Computed values

We ran ωB97M-V//r2SCAN+rVV10 on the etch step (*Si)2Si(OH)2 + HF(g) → (*Si)SiF(OH)2 + *SiH (HF breaking the Si-Si back bond; once the site has reacted with 1 H2O) on mono-H-terminated Si(100)-(2×1) (one H bonded to each dimer atom) (1.18 nm² surface cell) (remark: not checked against measurements) and found that its reactant adsorption energy before reaction (negative means binding) is -0.41 eV and its ΔE_rxn (separated reactants → product) is -1.37 eV.
When the reaction O-H* + SiMe3(NEt2) → O-SiMe3* + HNEt2 (first ligand exchange) on OH-terminated amorphous SiO₂ (4.1 OH/nm²) (1.45 nm² surface cell) is calculated with RPBE//r2SCAN+rVV10 (remark: not checked against measurements; one patch of a glass that a learned potential made; the reference surface relaxed to a lower form), the reactant adsorption energy (negative if bound) is 0.11 eV, the ΔE_rxn from the separated reactants to the separated products is -0.86 eV, the reaction energy at the most stable site found, from separated reactants to separated products is -0.72 eV, the E(adsorbed products) − E(separated reactants), before desorption is -0.34 eV and the energy cost of desorbing the gaseous product from the surface is -0.52 eV.
We ran RPBE//r2SCAN+rVV10 on the reaction SbH3(g) → SbH2* + H* (dissociative adsorption) at the two atoms of one dimer (bare Ge and bare Ge) on H/Ge(001)-(2×1), H-covered everywhere but the reaction site (2.56 nm² surface cell) (remark: not checked against measurements) and found that its reactant adsorption energy (negative if bound) is -0.20 eV and its reaction energy ΔE, separated reactants → product is -1.34 eV.
When the etch step (*Ge)(*GeH)(*Si)Si(OH) + HBr(g) → (*GeH)(*Si)SiBr(OH) + *GeH (HBr breaking the Si-Ge back bond) on Si₀.₅Ge₀.₅(100) with each Si–Ge dimer capped by OH at Si and H at Ge, alternating sides along the row (initial d(Si–O) = 1.66 Å, d(Si–Si) = 2.36 Å, d(Si–Ge) = 2.39 and 2.47 Å at the reacting Si, 2.39 Å bond cleaved, 1.22 nm² supercell) is calculated with HSE06-D3(BJ)//r2SCAN+rVV10 (remark: not checked against measurements; one random arrangement of the alloy), the E_ads of the reactant (negative if bound) is -0.52 eV and the energy change on forming the product from the separated reactants at the most favourable site identified is -0.41 eV.
When the etch step CH3Cl(g) → CH3 (on 1 N) + Cl (on 1 Si) (CH3Cl breaking its C-Cl bond) on unmodified β-Si₃N₄(0001) surface (1.50 nm² surface cell) is calculated with HSE06-D3(BJ)//r2SCAN+rVV10 (remark: not checked against measurements; the surface is metastable, as it has a lower form), the reactant adsorption energy before reaction (negative means binding) is -1.20 eV and the ΔE_rxn (separated reactants → product) is -2.77 eV.
When the reaction SiH3CH3(g) → SiH2CH3* + H* (dissociative adsorption) at the two atoms of one dimer (bare Si and bare Si) on clean Si₀.₇₅Ge₀.₂₅(001) 2x1 (2.41 nm² surface cell) is calculated with rev-vdW-DF2//r2SCAN+rVV10 (remark: not checked against measurements; one random arrangement of the alloy), the reactant adsorption energy (negative if bound) is -0.61 eV and the reaction energy ΔE, separated reactants → product is -2.06 eV.
When the reaction O-H* + GaEt3 → O-GaEt2* + C2H6 (first ligand exchange) on hydroxylated m-HfO₂(1̄11) (2.3 terminal OH nm⁻², 2.3 bridging OH nm⁻²) (1.31 nm² surface cell) is calculated with rev-vdW-DF2//r2SCAN+rVV10 (remark: not checked against measurements), the reactant adsorption energy (negative if bound) is -1.24 eV and the reaction energy at the most stable site found, from separated reactants to separated products is -2.19 eV.
When the reaction Ge2H6(g) + H* → GeH3* + GeH4(g) (exchange with a surface group; the molecule's Ge atom gives one of its own H atoms to the leaving group, and takes the surface's) at a surface Si atom on hydrogen-covered silicon (001)-2×1 surface with a single subsurface carbon atom immediately under the reacting site (2.36 nm² surface cell) is calculated with ωB97M-V//r2SCAN+rVV10 (remark: not checked against measurements), the reactant adsorption energy (negative if bound) is -0.48 eV, the ΔE_rxn from the separated reactants to the separated products is -0.14 eV, the E(adsorbed products) − E(separated reactants), before desorption is -0.35 eV and the energy cost of desorbing the gaseous product from the surface is 0.21 eV.